Simulation summary

According to GGA-PBE, ordered Ge0.75Si0.25 (P3m1, trigonal) has a length of lattice vector a of 4.006 Å and a unit-cell edge length c of 19.84 Å.
According to GGA-PBE, the point defect P_Si (site 1 of 3) in 6H-SiC (P63mc, hexagonal) (5.56% P doping) has a length of lattice vector a of 3.090 Å, a unit-cell edge length c of 15.14 Å, an avg. dopant–NN distance (4 neighbors) of 1.830 Å and a volumetric strain based on volume per atom of -0.579 %.